{"formula": "Li2La2Mn3O10", "sg": "I4/mmm", "xc": "PBE+U", "magnetization M [μB/atom]": 0.53}
{"formula": "ScBi2FeO6", "sg": "R3", "case": "-2% biaxial strain in the (0001) plane", "xc": "HSE06", "magnetization M [μB/atom]": 0.50}
{"formula": "CoCu", "sg": "No. 187", "case": "biaxially strained by +0.75% in the (10-10) plane", "xc": "r2SCAN", "magnetization M [μB/atom]": 0.89}
{"formula": "HfV", "sg": "No. 187", "xc": "PBE", "magnetization M [μB/atom]": 0.54}
{"formula": "Pb2NbTiO6", "sg": "No. 123", "xc": "LDA", "magnetization M [μB/atom]": 0.00}
{"formula": "NiAs-type CrTe", "sg": "P63/mmc", "case": "+2.4% biaxial strain in the (11-20) plane", "measured": "unstrained CrTe (P63/mmc): saturation moment per atom 1.2 μB (extrapolated to 0 K)", "xc": "BLYP", "magnetization M [μB/atom]": 1.75}
{"formula": "Ba2LiOsO6", "sg": "No. 225", "case": "biaxially strained by +1.5% in the (111) plane", "xc": "PBE", "magnetization M [μB/atom]": 0.06}
{"formula": "3R-silver chromite", "xc": "PBEsol", "magnetization M [μB/atom]": 0.57}
{"formula": "CoS", "sg": "P4/nmm", "xc": "LDA", "magnetization M [μB/atom]": 0.12}
{"formula": "MnZn3", "sg": "No. 123", "case": "biaxially strained by +0.8% in the (001) plane", "xc": "LDA", "magnetization M [μB/atom]": 0.00}
{"formula": "SrGdCu10", "sg": "No. 191", "xc": "r2SCAN", "magnetization M [μB/atom]": 0.61}
{"formula": "LiLaV3O8", "sg": "No. 143", "xc": "r2SCAN", "magnetization M [μB/atom]": 0.23}
{"formula": "BaFe2PbO6", "sg": "No. 123", "case": "ε_biax = -2.4% in the (001) plane, all other strains zero", "xc": "r2SCAN", "magnetization M [μB/atom]": 0.77}
{"formula": "Sr2RuSnO6", "sg": "No. 123", "case": "5 GPa", "xc": "HSE06", "magnetization M [μB/atom]": 0.20}
{"formula": "LaGdCu2O4", "sg": "C2/m", "xc": "PBE", "magnetization M [μB/atom]": 0.88}
{"formula": "Mn4Co3O8", "sg": "No. 12", "xc": "r2SCAN", "magnetization M [μB/atom]": 0.33}